Computed values

ordered GeS0.5Se0.5, 2D sheet, in-plane strain: +2%, biaxial by PBE+SOC -> theoretical E_gap 1.57 eV
VSbO5 (Amm2) by LDA -> unit cell dimension b 3.750 angstrom, c-axis lattice parameter 12.48 angstrom, crystallographic density Dx 4.933 g/cm^3, average nearest-neighbour interatomic distance 1.811 angstrom, longest center-to-vertex distance in the Sb coordination polyhedron 2.049 angstrom
Sr3ZrSn2O9 (Cmmm, orthorhombic), (010) in-plane biaxial strain of -2% by PBE -> theoretical Eg^dir 3.042 eV
CsCl-type TiRu, under uniaxial strain of -2.4% in the [110] direction by PET-OMat-S (machine-learned potential) (remark: without LO-TO splitting) -> highest-frequency Γ mode without LO–TO splitting 229 cm-1